First-principles data

[r2SCAN+U+rVV10] Pb7Ti3O20 (Cmmm, no. 65): magnetic moment = 0.00 μB per atom
[DFT (r2SCAN)] W3Al8 (C2/m, no. 12): magnetic moment = 0.00 μB per atom
[DFT (r2SCAN)] LiMgMn3Si8B48 (Pm): magnetic moment = 0.23 μB per atom
[DFT (r2SCAN)] Pt3Ge (I4/mcm): magnetic moment = 0.00 μB per atom
[DFT (r2SCAN)] CoPdGa2 (Fm-3m, no. 225): magnetic moment = 0.00 μB per atom
[DFT-PBEsol] ScCo6In4Ga2 (P6/mmm, no. 191) (remark: the magnetic order is undecided): magnetic moment = 0.00 μB per atom
[r2SCAN+rVV10] MnAuNbS4 (P3m1) (remark: the magnetic order is undecided): magnetic moment = 0.45 μB per atom
[DFT (r2SCAN)] LiZrPtAl (F-43m, no. 216): magnetic moment = 0.00 μB per atom
[r2SCAN+U+rVV10] CoSnF7 (Imma, no. 74): magnetic moment = 0.00 μB per atom
[r2SCAN+rVV10] Zn2SnSbAsTe (P3m1): magnetic moment = 0.00 μB per atom
[hybrid DFT (HSE06)] KSrGd2Y3O5Cl6 (Cm): magnetic moment = 0.00 μB per atom
[hybrid DFT (HSE06)] Cd3BeTe4 (I-42m): magnetic moment = 0.00 μB per atom
[DFT (r2SCAN)] RbBeSb (I4/mmm, no. 139): magnetic moment = 0.00 μB per atom
[DFT (r2SCAN)] SrTiO3 (C2/c, no. 15): magnetic moment = 0.00 μB per atom
[DFT (r2SCAN)] CrTe (P42/mmc, no. 131): magnetic moment = 2.00 μB per atom; vs expt.: CrTe (hexagonal pyrrhotite structure, P63/mmc): saturation moment per atom = 1.2 μB (0 K)
[r2SCAN+U] Mn2TiTcO6 (Pc, no. 7): magnetic moment = 0.00 μB per atom